Computed values

compound & case & method & remark & result \\
\hline
H-covered (0001) surface of GaN & neutral Sb atom on N's site, 3/4 ML H, 1.05 nm² supercell & HSE06-D3(BJ)//r²SCAN+rVV10 & r2SCAN+rVV10 missed its lab check; includes a rearrangement of the surface; other bonds change too & total-energy difference E_2nd layer − E_6th layer -4.72 eV \\
bare InSb(110) surface & neutral Ge atom on In's site, surface cell area 1.80 nm² & RPBE//r²SCAN+rVV10 & r2SCAN+rVV10 missed its lab check; its electronic state is in doubt & total-energy difference E_2nd layer − E_6th layer -0.02 eV \\
AlN(0001̄) under H coverage & neutral Y atom on Al's site, 0.75 ML H (per top-layer atom), cell area 1.00 nm² & rev-vdW-DF2//r²SCAN+rVV10 & r2SCAN+rVV10 missed its lab check & segregation energy from the sixth atomic layer to the second atomic layer (negative if favourable) -0.23 eV \\
H-covered (0001̄) surface of GaN & neutral Ca atom on Ga's site, 3/4 ML H, 1.05 nm² supercell & HSE06-D3(BJ)//r²SCAN+rVV10 & r2SCAN+rVV10 missed its lab check; may include the trapping of the dopant's carrier; the polar slab has an unscreened field & total-energy difference E_2nd layer − E_6th layer -1.24 eV \\